transition-state theory on ωB97M-V//PBE0-D3(BJ) gives the gas-phase reaction ZnH(OtBu) → Zn + tBuOH (remark: not checked against measurements) a log10 of the high-pressure-limit unimolecular rate constant k∞ in s⁻¹ at 200 °C of -16.2, a log10 of the high-pressure-limit unimolecular rate constant k∞ in s⁻¹ at 300 °C of -10.9 and a log10 of the high-pressure-limit unimolecular rate constant k∞ in s⁻¹ at 400 °C of -7.2.
PBEsol on HSE06 geometries gives a vacancy complexed with the hydrogen interstitial in Si (elemental silicon) (charge 0, spin 1/2, about Cs symmetry, nucleus: Si with 4 Si at 2.36 Å, 5.9 Å from the atom with the most spin, mean of 2 alike) (remark: the isotropic part lacks core polarization) an isotropic part of the ²⁹Si hyperfine tensor of -14.0 MHz and a ²⁹Si anisotropic hyperfine parameter b (with A∥ = a + 2b) of -2.01 MHz.
DD-r2SCAN predicts that arsenic incorporated on the silicon sublattice complexed with a vacant oxygen site in α-quartz silicon dioxide (spin magnetic moments of 1 and 0 μB in charge states +2 and +1, respectively, metastable in charge state +2) has a configuration-coordinate difference ΔQ between the q = +2 and q = +1 equilibrium geometries of 3.22 amu^½ Å and a largest atomic displacement between the +2 and +1 charge states of 0.32 angstrom.
optB88-vdW//r2SCAN+rVV10 predicts that the reaction O-[C3H9Si]* + HfCp2Me2 → O-Hf(C5H5)2Me* + [C3H9Si]Me (HfCp2Me2 = bis(cyclopentadienyl)dimethylhafnium) at a full inhibitor layer of (dimethylamino)trimethylsilane (bound by SiMe3(NMe2) + H* → SiC3H9* + C2H7N; 2.5 per nm²), less one molecule per cell, on amorphous HfO2 with 6.7 OH/nm² (A = 1.19 nm² per cell) (remark: not checked against measurements; one patch of a glass that a learned potential made) has a reaction energy with the products still adsorbed, referenced to the separated reactants of -0.07 eV and a reaction energy from the separated reactants to the separated products of -1.05 eV.
r2SCAN predicts that a Zn atom (bonded to 4 O at 1.94 to 2.06 Å) in amorphous indium gallium zinc oxide with an atomic ratio of In:Ga:Zn = 1:3:2 (quenched, defect-free, sample ID 7) (remark: such values missed their lab check; a learned potential made the glass) has a ⁶⁷Zn NQCC (C_Q) of 21.9 MHz and a quadrupole asymmetry parameter η of 0.66.
B2GP-PLYP-D3(BJ)//ωB97X-D3(BJ) gives the gas-phase dissociative electron attachment e⁻ + GeHBr → GeBr⁻ + H (remark: not checked against measurements) a thermochemical reaction threshold ΔE(0 K) of 1.36 eV.
RPBE gives B at the (10-12)[1-210] symmetric tilt grain boundary in hcp Ru (1.46 solute atoms per nm²) (remark: the same calculation in r2SCAN missed its lab check) a solute segregation energy from its most stable site in bulk Ru to the most favourable segregation site (negative for exothermic segregation) of -0.86 eV.
PW6B95-D3(BJ)//ωB97X-D3(BJ) gives the gas-phase reaction CoCp(CO)2 + SiH(NH2)3 → CoH(CO)2 + Si(NH2)3(cyclo[CHCHCHCHCH]) (second reactant: a molecular model of a hydride on nitride; surface modeled: silicon nitride) (remark: not checked against measurements) an enthalpy of reaction at 298 K of 191.6 kJ/mol.